DFT results

cubic Hf3N4, [110] axis strained uniaxially by +3% by r2SCAN meta-GGA → min. optical phonon freq. at Γ (imag. as negative) 85.30 cm^-1, average electronic part of the relative permittivity 10.01, static refractive index n(0) averaged over directions 3.164
scheelite-type ZrSiO4, (001) plane strained biaxially by +1.6% by HSE06 hybrid DFT → min. optical phonon freq. at Γ (imag. as negative) 198.8 cm^-1